{"compound": "NbTe4(110) slab", "space_group": "P4/ncc", "system": "top layer 2 Te, then Te", "method": "r²SCAN+rVV10", "average surface stress (f_xx + f_yy)/2 (positive in tension) [N/m]": -0.2}
{"compound": "BaIrGe3(100) slab", "space_group": "I4mm", "system": "top layer BaIrGe3, then BaIrGe3", "method": "r2SCAN meta-GGA", "average surface stress (f_xx + f_yy)/2 (positive in tension) [N/m]": 1.4}
{"compound": "Hf3Si", "space_group": "Pm-3m", "system": "(111) surface, ending in Hf3Si over Hf3Si", "method": "r2SCAN meta-GGA", "average surface stress (f_xx + f_yy)/2 (positive in tension) [N/m]": 1.8}
{"compound": "SrAgBi(10-12) slab", "space_group": "P6_3/mmc", "system": "top layer AgBi, then 2 Sr", "method": "r²SCAN+rVV10", "average surface stress (f_xx + f_yy)/2 (positive in tension) [N/m]": 0.7}
{"compound": "Zr4GeSi(101) slab", "space_group": "P4/mcc", "system": "top layer 2 Zr, then GeSi", "method": "r2SCAN meta-GGA", "average surface stress (f_xx + f_yy)/2 (positive in tension) [N/m]": 2.0}
{"compound": "MoAs2(20-1) slab", "space_group": "C2/m", "system": "top layer As, then As and Mo", "method": "r2SCAN meta-GGA", "average surface stress (f_xx + f_yy)/2 (positive in tension) [N/m]": 2.4}
{"compound": "MnCoAl2", "space_group": "P4/mmm", "system": "(100) surface, ending in half a plane of Al over MnCo", "method": "r2SCAN meta-GGA", "average surface stress (f_xx + f_yy)/2 (positive in tension) [N/m]": 1.8}
{"compound": "CoAl6(001) slab", "space_group": "Cmcm", "system": "top layer half a layer of Al, then Al", "method": "r2SCAN meta-GGA", "average surface stress (f_xx + f_yy)/2 (positive in tension) [N/m]": 3.2}
{"compound": "B2 LaMg(110) slab", "system": "top layer LaMg, then LaMg", "method": "r2SCAN meta-GGA", "average surface stress (f_xx + f_yy)/2 (positive in tension) [N/m]": 0.6}
{"compound": "SrCu2Ge2(001) slab", "space_group": "I4/mmm", "system": "top layer half a layer of Sr, then Ge", "method": "r2SCAN meta-GGA", "average surface stress (f_xx + f_yy)/2 (positive in tension) [N/m]": 0.6}
{"compound": "Mg2ZnIn(100) slab", "space_group": "P4/mmm", "system": "top layer half a layer of ZnIn, then 2 Mg", "method": "r2SCAN meta-GGA", "average surface stress (f_xx + f_yy)/2 (positive in tension) [N/m]": 1.2}
{"compound": "BaAgBi(10-10) slab", "space_group": "P6_3/mmc", "system": "top layer Ag (out of AgBi), then Bi (out of AgBi) and 2 Ba", "method": "r²SCAN+rVV10", "average surface stress (f_xx + f_yy)/2 (positive in tension) [N/m]": -0.1}